Simulation summary

Q: What does HSE06 on r2SCAN geometries give for an O atom (bonded to 3 In and 1 Zn; 3.01 Å from the defect) at an O vacancy (charge +2; the missing O was bonded to 2 In and 1 Zn; nearest metals Zn at 2.3 Å, In at 2.5 Å, In at 2.9 Å, Zn at 3.2 Å and In at 3.2 Å) in amorphous In-Zn oxide (In:Zn = 5:1) (remark: such values missed their lab check; a learned potential made the glass)?
A: The ¹⁷O quadrupolar coupling constant C_Q is 1.68 MHz.

Task: estimate the DD-PBE0 on HSE06 geometries result for zirconium incorporated on the aluminum sublattice complexed with oxygen incorporated on the nitrogen sublattice in AlN (aluminum nitride) (charge -1, spin 1/2, about Cs symmetry, nucleus: N with 3 Al at 1.85 to 1.88 Å and 1 Zr at 2.12 Å, 2.12 Å from the atom with the most spin, mean of 2 alike).
Answer: isotropic part of the nitrogen-14 hyperfine tensor -0.26 MHz, axial part b of the ¹⁴N hyperfine interaction (A∥ = a_iso + 2b) 1.45 MHz, quadrupolar coupling constant C_Q for nitrogen-14 -0.84 MHz and Voronoi spin population of the atom 0.042 electrons

Task: estimate the ωB97X-D3(BJ) result for the gas-phase proton-transfer reaction IrH2F4 + H2 → IrH3F3 + HF (remark: a species has a lower, rearranged form; a species is a high-lying quartet, not what would really form).
Answer: d(Ir–H) of the new bond in the first product 1.58 Å, first-product Mayer bond order for the newly created Ir–H bond 0.85 and partial atomic charge (Hirshfeld) on Ir in product 1 0.54 e

Q: What does HSE06 give for zinc incorporated on the gallium sublattice complexed with iron incorporated on the gallium sublattice in GaN (gallium nitride) (charge 0, spin 2, about C1 symmetry, nucleus: Zn with 4 N at 1.99 to 2.13 Å, part of the defect, 3.19 Å from the atom with the most spin)?
A: The zinc-67 nuclear quadrupole coupling constant (NQCC) is 27.0 MHz, the quadrupolar asymmetry parameter η_Q is 0.37, the Voronoi spin population of the atom is -0.011 electrons, the s-projected spin magnetization within the atom's PAW sphere is 0.007 electrons, the integrated p spin density inside the atomic PAW sphere is -0.003 electrons and the d contribution to the site's PAW-sphere spin magnetisation is -0.017 electrons.

Q: What does rev-vdW-DF2 give for the band of the torsion of OH bonded to Hf (one mode per cell) at the reacting site before the step Hf-O-H* + SiH(NMe2)3 → Hf-O-SiH(NMe2)2* + HNMe2 (earlier: HfCl4 binds at O-H and loses Cl as HCl, then H2O replaces the grafted group's Cl with OH, releasing HCl (three times)) on Q³ α-cristobalite SiO2(101) surface (4.9 SiOH nm⁻²) (1.6 nm² surface cell) (remark: such values missed their lab check in r2SCAN+rVV10; less sure, as it couples to atoms that were held)?
A: The wave number (harmonic) is 419 cm^-1.

Q: What does r2SCAN give for Mo on the Si site at the (011) twin boundary in MnP-type NiSi (boundary loaded with 1.51 solute atoms per nm²) (remark: not checked against measurements; the solute's site lies off the boundary plane)?
A: The segregation energy relative to the equivalent site in bulk NiSi (negative if bound), most stable site is -0.02 eV.

Q: What does ωB97M-V//ωB97X-D3(BJ) give for the gas-phase dissociative electron attachment e⁻ + Al(OH)(Me-amd)2 → Al(OH)(Me-amd)⁻ + Me-amd (Me-amd: N,N'-dimethylacetamidinato) (remark: not checked against measurements)?
A: The 0 K thermochemical threshold energy is 4.28 eV.

Task: estimate the rev-vdW-DF2 result for CH2CHCCH on Si/Ti-terminated Ti5Si3(0001) (remark: the program warned about an electronic state).
Answer: ΔZPE of adsorption 0.06 eV, net QTAIM charge on the adsorbate -1.77 e, ΔΦ (after minus before adsorption) at one adsorbate per 1.44 nm² -0.27 eV and highest unscaled harmonic adsorbate frequency ω_max 3127 cm^-1